Computed values

With HSE06+D3(BJ), we obtain for a freestanding sheet of ordered Sb₂Se₁.₅Te₁.₅ (#12) (1 layer) a calculated band-gap energy of 0.9 eV. In the lab, bulk Sb2Se1.5Te1.5 (alloy) shows an optical gap of 0.09 eV (optical properties).
Calculations on Rh2O3(II)-type aluminium oxide with DFT-PBEsol yield a calculated band-gap energy of 5.4 eV. Experiment gives Al2O3 (hR10, R-3c) a band gap of 8.7 eV (ceramic, >99% purity).
With DFT-HSE06, we obtain for the In₂Ga₂AlSb₅ (112̄0) surface (#160) (4.5 Å film) a calculated band-gap energy of 1.7 eV.
With PW91, we obtain for the Co₂ZrSi₂ (100) surface (#139) (5.6 Å film) a calculated band-gap energy of 0.0 eV.
Calculations on the (100) surface of NbMoAs4 (C2/m) (12.6 Å film) with r2SCAN+rVV10 yield a calculated band-gap energy of 0.0 eV.
Calculations on the Ga₂Al₃P₄As (112̄0) surface (#160) (5.8 Å film) with DFT-PBEsol yield a calculated band-gap energy of 0.4 eV.
Calculations on the Ge₂Si (001) surface (#63) (16.4 Å film, hydrogen-capped) with HSE06@PBE yield a calculated band-gap energy of 0.8 eV.
With PBE0@PBE, we obtain for the Na₂Bi₂S₃Te (010) surface (#8) (4.2 Å film) a calculated band-gap energy of 3.5 eV.
With HSEsol, we obtain for A-type yttrium(III) oxide a calculated band-gap energy of 5.7 eV. Measurements on Y2O3 (Ia-3) find a band gap of 5.8 eV.
With DFT-HSE06, we obtain for BST 50/50 (BaSrTi₂O₆) (#160) a calculated band-gap energy of 3.6 eV. In experiments on Ba0.5Sr0.5TiO3 (alloy, Pm-3m), the optical gap is 3.05 eV (film, spin-coated at 5500 rpm on Si(100), annealed 850 C, reflectance Tauc plot).
Calculations on NaNbO3 (R3c) with BLYP yield a calculated band-gap energy of 2.8 eV. In the lab, NaNbO3 (Pbcm) shows a band gap of 3.4 eV (photoconductivity).
Calculations on B2 YIn (Pm-3m) with WC yield a calculated band-gap energy of 0.0 eV.